Calculated properties

- Na2NiP2O7 in No. 2, element: Na: r2SCAN meta-GGA energy above hull (E_hull) of the Na-free host framework 110 meV atom⁻¹
- Na2CoTiO4 in P2/c, element: Na: r2SCAN meta-GGA energy above hull (E_hull) of the Na-free host framework 187 meV atom⁻¹
- NaMnGe2O6 in No. 15, element: Na: r²SCAN+U energy above hull (E_hull) of the Na-free host framework 122 meV atom⁻¹
- NaMn3O6 in No. 65, element: Na: r2SCAN meta-GGA energy above hull (E_hull) of the Na-free host framework 373 meV atom⁻¹
- O'3-NaNiO2 in C2/m, element: Na: r2SCAN meta-GGA energy above hull (E_hull) of the Na-free host framework 11 meV atom⁻¹
- Na2CuPO4 in No. 7, element: Na: r2SCAN meta-GGA energy above hull (E_hull) of the Na-free host framework 189 meV atom⁻¹
- Na2SrNiF6 in No. 7, element: Na: r2SCAN meta-GGA energy above hull (E_hull) of the Na-free host framework 21 meV atom⁻¹